First-principles data

substrate-free HfO2 film 6 cation layers thick, cut parallel to the (100) plane of the cubic Fm-3m crystal, with 1 adsorbed H2O per face in a 25 Å² surface unit cell | PBEsol on r²SCAN+rVV10 geometries (remark: not checked against measurements) | energy of the crystal that it was cut from relative to the bulk monoclinic (P21/c) phase: 203.4 meV per cation